G0W0@r2SCAN (with r2SCAN's spin-orbit coupling added) gives MgGeN2 (I-42d) a theoretical minimum direct band gap (G0W0+SOC) of 4.43 eV and a lowest direct bandgap relative to the fundamental bandgap (one-shot GW with spin-orbit interaction) of 0.00 eV.